Simulation summary

Mn<sub>3</sub>Zn<sub>2</sub>O<sub>8</sub> in C2/m by r2SCAN+U -> electron effective mass m* 1.30 mₑ
ZnCo(PO4)(OH) in P-1 by r2SCAN+U shifted to the HSE06 gap -> energy at which direct absorption first reaches 1 per micrometre 4.93 eV, theoretical offset of the absorption onset above the band gap 0.50 eV, energy at which direct absorption first reaches 10 per micrometre 6.63 eV, coefficient of direct absorption for 589 nm light 0.00 per μm, ideal solar cell efficiency η (thickness L = 0.5 μm, direct absorption) 0.0 %
C<sub>8</sub>H<sub>18</sub>S<sub>2</sub>Te in C2/c by HSE06 -> theoretical E<sub>g</sub>^dir 3.68 eV, theoretical band gap with SOC 3.65 eV, theoretical SOC-corrected minimum direct gap 3.66 eV
Ag<sub>3</sub>CaGe<sub>2</sub> in Immm by r²SCAN -> Ca-site V<sub>zz</sub> -0.97 ×10²¹ V/m², calcium electric field gradient (EFG) asymmetry parameter 0.60, magnitude of the Ca quadrupole coupling constant 0.953 MHz, max. NQR freq. (Ca) 0.196 MHz
Pd<sub>9</sub>Y<sub>2</sub>Sb<sub>3</sub> in C2/c by r²SCAN -> closest Pd–Sb contact distance 2.56 Å, closest Y–Pd contact distance 3.02 Å
TiAcCsS<sub>4</sub> in P2<sub>1</sub>/m by r2SCAN+SOC -> bandgap (r2SCAN, SOC included) 2.63 eV
C<sub>4</sub>H<sub>8</sub>CuN<sub>4</sub>O<sub>8</sub> in C2/c by r2SCAN+rVV10 -> E above hull 460 meV per atom, E<sub>coh</sub> per atom 4.26 eV/atom, crystal density 2.20 g/cm^3
RhNiF<sub>4</sub> in P-1 by r2SCAN+U -> paramagnetic Curie temperature θ<sub>p</sub> -10 K